First-principles data

| Crystal | Space group | Theory | Result | observed |
|---|---|---|---|---|
| GeHg2S4 | Pmn2_1 | r2SCAN | calculated density 5.73 g/cm³; decomposition energy (negative if stable) 13 meV per atom; atomisation energy per atom 2.67 eV atom⁻¹ | - |
| Cd2Ge2Sr | I4/mmm | r²SCAN+rVV10 | calculated density 6.46 g/cm³; decomposition energy (negative if stable) 13 meV per atom; atomisation energy per atom 2.91 eV atom⁻¹; N(EF) 0.42 per eV per atom | density = 6.28 g/cm³ (ThCr2Si2 type, X-ray density, X-ray diffraction) |
| B4CaV | P6/mmm | PBEsol | calculated density 3.92 g/cm³; N(EF) 0.41 per eV per atom | - |
| K3AuSe2 | R-3c | r²SCAN+rVV10 | calculated density 3.85 g/cm³; decomposition energy (negative if stable) -48 meV per atom; atomisation energy per atom 3.09 eV atom⁻¹ | - |
| Sc2BeZn | Fm-3m | r2SCAN | calculated density 3.94 g/cm³; decomposition energy (negative if stable) 63 meV per atom; atomisation energy per atom 3.55 eV atom⁻¹; N(EF) 0.71 per eV per atom | - |
| GePbS2 | P2_1/m | rev-vdW-DF2 | calculated density 6.02 g/cm³ | - |
| ordered Cd0.5Zn0.5Se2C2N2 | P1 | r2SCAN | calculated density 2.91 g/cm³; decomposition energy (negative if stable) 405 meV per atom; atomisation energy per atom 4.28 eV atom⁻¹ | Cd0.5Zn0.5Se2C2N2 (tetragonal, I-4): density = 3.338 g/cm³ (single crystal, X-ray density) |
| As2Ca2Hg | Cmc2_1 | r²SCAN+rVV10 | calculated density 5.74 g/cm³; decomposition energy (negative if stable) 0 meV per atom; atomisation energy per atom 3.29 eV atom⁻¹ | - |